DFT results

Compound & Symmetry & Case & Theory & Remark & Result \\
\hline
SnO₂ & - & interstitial H diffusion, rutile, 1+ charge state & DFT-HSE06 & this method missed its lab check & activation energy for migration along [0 0 1] 0.79 eV \\
SrGa₂As₂ & P2/m & (001) slab, top layer SrGa, then As and, on the other side, top layer Ga, then As and Sr & DFT-r2SCAN & - & mean E_surf 0.49 J m⁻²; directionally averaged mean tensile surface stress f 0.2 N/m \\
CuGaTeSe & I2₁2₁2₁ & (101) slab, top layer Te, then Ga and, on the other side, top layer Cu, then Se & r²SCAN+rVV10 & - & mean E_surf 0.56 J m⁻²; directionally averaged mean tensile surface stress f 0.1 N/m \\
MgAl₂SiN₄ & I-42m & (102) slab, top layer 2 N, then MgAl₂Si & DFT-r2SCAN & - & E_surf 2.41 J m⁻² \\